Calculated properties

A defect pair of an Al vacancy and a Sc atom occupying an Al lattice site in wurtzite AlN (P6₃mc) (charge 0, spin 3/2, about Cs symmetry, nucleus: Al with 4 N at 1.88 to 1.89 Å, 1.89 Å from the atom with the most spin, mean of 2 alike) was studied in DFT-HSE06 (remark: the isotropic part lacks core polarization), where its smallest-magnitude principal value of the ²⁷Al hyperfine tensor equals -6.62 MHz, its ²⁷Al principal hyperfine constant Aii (middle in magnitude) equals -7.98 MHz and its largest-magnitude principal component of A(²⁷Al) equals -8.19 MHz. A defect pair of a Zn atom occupying an Al lattice site and an Y atom occupying an Al lattice site in α-Al₂O₃ (R-3c) (charge +2, spin 3/2, about C1 symmetry, nucleus: Al with 6 O at 1.83 to 2.00 Å, 1.91 Å from the atom with the most spin) was studied in DFT-HSE06 (remark: the ground state is unsure; the isotropic part lacks core polarization), where its smallest-magnitude principal value of the ²⁷Al hyperfine tensor equals -7.57 MHz, its ²⁷Al principal hyperfine constant Aii (middle in magnitude) equals -8.51 MHz and its largest-magnitude principal component of A(²⁷Al) equals -8.93 MHz.